Calculated properties

At the r²SCAN level, half-Heusler MgPdSb shows a bulk modulus B0 of 91 GPa.

At the r²SCAN level, monoclinic RbAgHfTe3 (P21/m) (remark: another defect is cheaper) shows an energy cost of the most favourable interchange of two atoms of different species of 1.50 eV.

According to r²SCAN, orthorhombic CaPdAs (Pnma) has a magnetic moment of 0.00 μB per atom.

According to LDA, hexagonal Y3InN2 (P63/mmc) has a weighted surface energy γ̄ (Wulff shape) of 1.38 J m-2, an area fraction of the dominant facet family in the Wulff shape of 38 %, an equilibrium crystal shape (ECS) flatness of 1, a particle elongation (Gibbs–Wulff construction) of 1.23, a Wulff crystal sphericity of 0.93 and a 5 nm particle formation energy of -1.353 eV atom⁻¹.